First-principles data

Within r2SCAN meta-GGA, Mg₃Hf₅O₁₃ (P1̄) is found to have a density of 7.93 g/cm³, an energy above competing phases of 73 meV/atom and a cohesive energy of 7.01 eV/atom.
Within r2SCAN meta-GGA, Mn₅Al₈ (C2/m) is found to have a density of 4.49 g/cm³, an energy above competing phases of 21 meV/atom, a cohesive energy of 3.72 eV/atom and a states at Fermi level of 0.46 per eV per atom.
Within r2SCAN meta-GGA, LaPd₃Si (Imma) is found to have a density of 8.23 g/cm³, an energy above competing phases of 83 meV/atom, a cohesive energy of 5.01 eV/atom and a states at Fermi level of 0.50 per eV per atom.
iron monosilicide (P6/mmm) was studied in r2SCAN meta-GGA, where its density equals 5.38 g/cm³, its energy above competing phases equals 130 meV/atom, its cohesive energy equals 4.81 eV/atom and its states at Fermi level equals 0.50 per eV per atom. Measurements on FeSi (P213) find a density of 6.1 g/cm³.
Within r2SCAN meta-GGA, Cs₄NiPtAs₄ (Pnnm) is found to have a density of 5.40 g/cm³, an energy above competing phases of -3 meV/atom and a cohesive energy of 3.06 eV/atom.
Ge3Mo2O9 (P-1) was studied in r2SCAN+U, where its density equals 6.35 g/cm³ and its energy above competing phases equals 70 meV/atom.
Within r2SCAN+rVV10, Cs2Cu2MgI3Br3 (P21/m) is found to have a density of 4.70 g/cm³, an energy above competing phases of 14 meV/atom and a cohesive energy of 3.11 eV/atom.
Y4CuTe4 (P-43m) was studied in r2SCAN+rVV10, where its density equals 6.39 g/cm³, its energy above competing phases equals 230 meV/atom, its cohesive energy equals 4.69 eV/atom and its states at Fermi level equals 0.64 per eV per atom.
CoFe4Te4 (I4) was studied in r2SCAN meta-GGA, where its density equals 7.24 g/cm³, its energy above competing phases equals 75 meV/atom, its cohesive energy equals 3.68 eV/atom and its states at Fermi level equals 0.16 per eV per atom.
Lu₅GaTe₄ (C2/m) was studied in r2SCAN+rVV10, where its density equals 9.07 g/cm³, its energy above competing phases equals 5 meV/atom, its cohesive energy equals 4.85 eV/atom and its states at Fermi level equals 0.31 per eV per atom.
Ba4Ta2O9 (P321) was studied in r2SCAN meta-GGA, where its density equals 6.75 g/cm³, its energy above competing phases equals -37 meV/atom and its cohesive energy equals 6.56 eV/atom.
Sc2AsP (P4/nmm) was studied in r2SCAN meta-GGA, where its density equals 4.13 g/cm³, its energy above competing phases equals 6 meV/atom, its cohesive energy equals 5.21 eV/atom and its states at Fermi level equals 0.11 per eV per atom.
Within r2SCAN meta-GGA, ruthenium dioxide (I4/m) is found to have a density of 5.60 g/cm³, an energy above competing phases of 138 meV/atom, a cohesive energy of 5.05 eV/atom and a states at Fermi level of 0.45 per eV per atom. Experimentally, RuO2 (P42/mnm) has a cohesive energy of 5.02 eV per atom (heats of formation). Experimentally, RuO2 (tetragonal, P42/mnm) has a density of 6.97 g/cm³ (298 K).
Within r2SCAN meta-GGA, NbGe (P2₁3) is found to have a density of 8.12 g/cm³, an energy above competing phases of 69 meV/atom, a cohesive energy of 5.54 eV/atom and a states at Fermi level of 0.38 per eV per atom.
Within r2SCAN+U+rVV10, Mn₅MoO₁₃ (P3̄) is found to have a density of 4.08 g/cm³ and an energy above competing phases of 167 meV/atom.
Within r2SCAN+U, Mg24Zn4PdV3O32 (I4/mmm) is found to have a density of 4.38 g/cm³, an energy above competing phases of 112 meV/atom and a states at Fermi level of 0.17 per eV per atom.